With r2SCAN, we obtain for the Liᵢ defect in PbZrO₃ (Pbam, orthorhombic) (remark: this charge state isn't settled) a shortest Li–O bond length, q = -1 of 1.97 angstrom.